Within r²SCAN, the (310) surface of GaTcO4 (I4_1md) is found to have an E_surf of 1.1 J/m2.
Within r²SCAN, CaAu3BiF2 (P21/m) is found to have a magnetization M of 0.0 μB/atom.
Within r²SCAN+rVV10, Ag2TiSnO6 (Pmmn) is found to have a volume per atom of 11 Å3/atom.
HfSnF6 (R-3) was studied in r²SCAN, where its volume per atom equals 20 Å3/atom.